r2SCAN with spin-orbit coupling, ΔSCF predicts that CaLu2O4 (Pnma) has a Stokes shift of Sb(III) luminescence of 1.47 eV.